{"formula": "orthorhombic AuRbH", "sg": "Cmmm", "xc": "r²SCAN+rVV10", "mean Bader basin volume (Rb) [Å³]": 26.8, "mean Bader basin volume (Au) [Å³]": 34.9, "mean Bader basin volume (H) [Å³]": 9.0}
{"formula": "La5MgAl4", "sg": "P4/mmm", "xc": "r²SCAN", "mean Bader basin volume (La) [Å³]": 26.6, "mean Bader basin volume (Mg) [Å³]": 28.6, "mean Bader basin volume (Al) [Å³]": 30.9}
{"formula": "trigonal PdPbTeO6", "sg": "P-31c", "xc": "r²SCAN", "mean Bader basin volume (Pb) [Å³]": 21.8, "mean Bader basin volume (Pd) [Å³]": 11.1, "mean Bader basin volume (Te) [Å³]": 8.8, "mean Bader basin volume (O) [Å³]": 14.3}
{"formula": "LaVO4", "sg": "I41/a", "xc": "r²SCAN", "mean Bader basin volume (La) [Å³]": 17.7, "mean Bader basin volume (V) [Å³]": 7.1, "mean Bader basin volume (O) [Å³]": 14.0}